Computed values

tetragonal CuIn2PSe2 [I-4m2] was studied in r²SCAN+rVV10, where its enthalpy of formation equals -0.5 eV/atom.

tetragonal V3Au2 [I4/mmm] was studied in DFT-r2SCAN, where its enthalpy of formation equals -0.1 eV/atom.

Within DFT-r2SCAN, orthorhombic Ho2Ni2Al [Immm] is found to have an enthalpy of formation of -0.6 eV/atom.

Within DFT-r2SCAN, trigonal MgZn2N2 [P-3m1] is found to have an enthalpy of formation of -0.3 eV/atom.

monoclinic Mg6InGa3 [P2_1/m] was studied in DFT-r2SCAN, where its enthalpy of formation equals -0.1 eV/atom.

monoclinic Li2NiO3 [C2/m] was studied in r²SCAN+U, where its enthalpy of formation equals -1.6 eV/atom.

monoclinic NaSbI4 [P2/c] was studied in r²SCAN+rVV10, where its enthalpy of formation equals -0.7 eV/atom.

Within DFT-r2SCAN, Sr3Au8Sn3 [Pnnm] is found to have an enthalpy of formation of -0.6 eV/atom.

Within r²SCAN+rVV10, Y4AgHg3 [I4/mmm] is found to have an enthalpy of formation of -0.5 eV/atom.

monoclinic NaMnSi2O6 [C2/c] was studied in r²SCAN+U, where its enthalpy of formation equals -2.7 eV/atom.

orthorhombic La2Zn5Pb [Cmcm] was studied in DFT-r2SCAN, where its enthalpy of formation equals -0.5 eV/atom.

monoclinic Nd4Mg3Co2 [P2/m] was studied in DFT-r2SCAN, where its enthalpy of formation equals -0.1 eV/atom.